Computed values

Al3Ir [#194], freestanding NW (wire axis ∥ [2-1-10], D = 1.6 nm), 56-atom Al42Ir14 repeat unit / r2SCAN meta-GGA / fractional coordination loss 1 − ⟨Z⟩/Z_bulk of the ideal cut (neighbors within 3.06 Å): 15 % / proportion of under-coordinated atoms in the unrelaxed, as-cut geometry: 52 %
Al3Sc (scandium trialuminide) [#221], freestanding NW (wire axis ∥ [100], D = 2.53 nm), 120-atom Al90Sc30 repeat unit / r2SCAN meta-GGA / fractional coordination loss 1 − ⟨Z⟩/Z_bulk of the ideal cut (neighbors within 3.47 Å): 11 % / proportion of under-coordinated atoms in the unrelaxed, as-cut geometry: 37 %